DFT results

According to HSE, a (1 1 0)-oriented Cu$_2$CdSiS$_2$Te$_2$ surface [Fmm2] (14.4 Å film) has a theoretical bandgap of 1.67 eV.

At the GGA-PBEsol level, Rb$_2$NiBr$_5$ [I4mm] shows an elastic stiffness constant C$_{44}$ of 6.65 GPa, a maximum local spin moment of 0.649 Bohr magnetons, a ν$_H$ of 0.316, a v$_L$ (polycrystal) of 2.274 km/s, a transverse acoustic velocity v$_T$ in polycrystalline form of 1.179 km/s and a Θ$_D$ (elastic) of 123.0 K.

At the HSE12 level, Nb$_2$Ni$_3$ [C2/m] shows a theoretical bandgap of 0.00 eV.

According to WC, a (1 1 0)-oriented Rh$_4$PtAl$_5$ surface [P4/mmm] (6.2 Å film) has a theoretical bandgap of 0.00 eV.

According to r²SCAN, In substituting for Ge in kesterite Cu2ZnGeS4 [I-4] (1 in 4) has a lattice parameter along the a axis of 5.316 angstrom, a lattice parameter c of 10.67 angstrom, a mean dopant–neighbour distance over the 4 closest atoms of 2.448 angstrom and a lattice volume change on a per-atom basis of 1.735 %.

According to r²SCAN, a neutral Se interstitial in Sc$_6$PtSe$_2$ [P$\bar{6}$2m] (27-atom cell) has a near-Fermi-level density of states (DOS, window half-width ≈ 0.4 eV) of 0.774 states/eV per atom.

At the GGA-PBEsol level, Li4Ti4Pt4Al3Ga [I4mm] shows a near-Fermi-level density of states (DOS, window half-width ≈ 0.4 eV) of 0.502 states/eV per atom.

According to HISS, a (11$\bar{2}$0)-oriented BaCuBi surface [P$\bar{6}$m2] (4.6 Å film) (remark: doubtful: it includes the strain energy of another functional's geometry) has a surface energy per unit area of 0.60 J/m^2.

At the GGA-PBEsol level, the (110) surface of V2In [I4/mmm] (8.9 Å film) shows a surface energy per unit area of 2.02 J/m^2.

According to GGA-PBEsol, the neutral Sc vacancy in Sc$_2$PdCu [Fm$\bar{3}$m] (32-atom cell) has a near-Fermi-level density of states (DOS, window half-width ≈ 0.4 eV) of 0.727 states/eV per atom.

According to PBEsol+DMFT, a (0 0 1)-oriented TaNb$_2$O$_6$ surface [P4$_2$/mnm] (13.1 Å film) has a largest screened d-shell local moment in the paramagnetic phase of 0.330 Bohr magnetons, a largest instantaneous d-shell magnetic moment of 1.468 Bohr magnetons and a quasiparticle mass enhancement 1/Z of 1.344.

According to BEEF-vdW, MnCoZn$_2$ [Pmmm] has a net spin moment of 1.06 μ_B/atom.

According to GGA-PBEsol, S incorporated on the Se sublattice in La$_2$AsSe [P4/mmm] (1 in 8) has an energy of substitution of -0.34 eV.

According to rVV10, ZnBi$_2$F$_{12}$ [P$\bar{1}$] has an E$_f$ of -2.00 eV per atom.

According to SevenNet-l3i5 (machine-learned potential), a (10$\bar{1}$1)-oriented LaY$_4$Al$_2$ surface [R$\bar{3}$m] (13.5 Å film) has a surface energy per unit area of 0.46 J/m^2.

According to PET-OMat-S (machine-learned potential), Hf2ZrCN2 [Immm] has an isotropic shear modulus μ (Hill approximation) of 154.8 GPa, a VRH-averaged elastic modulus E of 382.5 GPa, a ν$_H$ of 0.236, a v$_L$ (polycrystal) of 6.338 km/s, a transverse acoustic velocity v$_T$ in polycrystalline form of 3.727 km/s and a Θ$_D$ (elastic) of 535.3 K.

At the GGA-PBEsol level, Sc4AsTe2Se2 [C2/m] shows a v$_L$ (polycrystal) of 4.637 km/s, a transverse acoustic velocity v$_T$ in polycrystalline form of 2.766 km/s and a Θ$_D$ (elastic) of 318.3 K.

According to GGA-PBEsol, a (10-10) film of ScPd2Sn (about 12 Å thick (on the ordered crystal's own axes), with Ag for the outermost Pd) has a near-Fermi-level density of states (DOS, window half-width ≈ 0.2 eV) of 0.603 states/eV per atom.

At the HISS+SOC level, a (100)-oriented slab of K$_2$CdGeSe$_4$ (about 8 Å thick (on the ordered crystal's own axes), with S for the outermost Se) shows a theoretical bandgap of 3.12 eV.

At the GGA-PBEsol level, Sr$_3$Au$_2$Al$_7$ [R$\bar{3}$m] shows a volume of 21.3 A^3/atom.

According to GGA-PBEsol, Zr$_4$NiGa [I422] has a B$_0$ of 121 GPa.

At the GGA-PBEsol level, the (110) surface of Pb2Ti3O8 [C2/m] (10.6 Å film) shows an ionisation energy of 5.48 eV.

At the rVV10 level, a freestanding sheet of ZrSn$_2$S$_2$Se$_4$ [Cm] (2 layers) shows a cleavage energy of 0.38 J/m^2.

According to GGA-PBEsol, the (110) surface of Mg4Ga2N [I41/amd] (4.5 Å film) (remark: doubtful) has a near-Fermi-level density of states (DOS, window half-width ≈ 0.2 eV) of 0.333 states/eV per atom.